Calculated properties

Within r²SCAN, a Zn atom (bonded to 5 O; 3.17 Å from the defect) at interstitial H (charge +1; as a hydroxyl; nearest metals Ga at 2.3 Å, Ga at 2.4 Å, In at 2.6 Å, Ga at 3.0 Å and Ga at 3.0 Å) in non-crystalline InGaZnO₄ formed by cooling at 3 kelvin per picosecond (remark: such values missed their lab check; a learned potential made the glass) is found to have a ⁶⁷Zn quadrupolar coupling constant C_Q of -20.9 MHz and a quadrupole asymmetry parameter η of 0.56.